DFT results

1. gallium(III) nitride, silicon–calcium complex (Si(Ga)–Ca(Ga)), charge +1, spin 1/2, about C1 symmetry, nucleus: Ga with 4 N at 1.92 to 1.98 Å, 1.98 Å from the atom with the most spin: PBEsol on HSE06 geometries ⁶⁹Ga quadrupole coupling constant 16.3 MHz, N↑ − N↓ in the atom's Voronoi cell 0.000 electrons